First-principles data

chromium diboride in P6₃/mmc was studied in DFT-PBE, where its total magnetic moment per atom equals 0.00 μ_B/atom.